Simulation summary

Within RPBE//rev-vdW-DF2, W–F bond cleavage in adsorbed WF, leaving W* and F*, on tetragonal WSi2(112) with Si termination (remark: this method puts whole depositions too far uphill) is found to have a ΔE_rxn (species adsorbed separately) of 0.56 eV. Within transition-state theory on optB88-vdW//r2SCAN+rVV10, the reaction [C4H10O3Si]H* + HfCp(NMe2)3 → [C4H10O3Si]Hf(C5H5)(NMe2)2* + HNMe2 (HfCp(NMe2)3 = (cyclopentadienyl)tris(dimethylamido)hafnium) at a full inhibitor layer of butyltrihydroxysilane (bound by Si(nBu)(OH)3 + OH* → SiC4H11O3* + H2O; 4.2 per nm²), less one molecule per cell, on amorphous HfO2 with 6.7 OH per 100 Å² of surface (surface cell area 1.19 nm², p = 10 Pa) (remark: not checked against measurements; an unconfirmed saddle; one patch of a glass that a learned potential made; the reference layer relaxed to a lower form; with estimated vibrations) is found to have an Arrhenius activation energy of the surface reaction starting from the adsorbed state at 250 °C of 0.11 eV, a log10 of the first-order rate constant for reaction of the adsorbed species, in s⁻¹, at 250 °C of 9.9, a log10 of the reverse rate constant in s⁻¹ at 250 °C of 8.5 and a lg of the reactive collision probability at the surface at 250 °C of -0.1. one Ag atom on a free-standing trigonal-prismatic (1H) MoS2 monolayer missing two adjacent S atoms from its upper face was studied in HSE06+rVV10 on r2SCAN+rVV10 geometries (remark: the same calculation in r2SCAN+rVV10 missed its lab check), where its E_ads at the most favorable site, referenced to the isolated atom, positive for binding equals 2.70 eV, its saddle-point energy for passing through, measured from the free-atom limit equals 2.74 eV, its energy at the most stable site relative to an adatom on the pristine sheet equals -1.98 eV and its transition-state energy for passing through the sheet, relative to an adatom on the pristine sheet equals 3.46 eV. Within RPBE//rev-vdW-DF2, the reaction Al(CH3)(Cp)* → Al(Cp)* + CH3* on Al-terminated θ-CuAl2(001) (remark: this method puts whole depositions too far uphill; a bond is so stretched that an adsorbate may be little more than its pieces) is found to have a ΔE_rxn (species adsorbed separately) of -0.43 eV.